First-principles data

r²SCAN+rVV10 predicts that a free-standing (010) film of 6 cation layers cut from antipolar orthorhombic (Pbca) ZrO2 (indexed on a 10.1 × 5.3 × 5.1 Å cell, at -1.5% biaxial strain, bare) (remark: not checked against measurements) has an average bond length d_avg of surface O coordinated to 2 metal atoms of 1.99 Å, a mean Bader charge q_B of μ_2-O at the surface of -1.24 e, an average bond length d_avg of surface O coordinated to 3 metal atoms of 2.15 Å and a mean Bader charge q_B of μ_3-O at the surface of -1.34 e.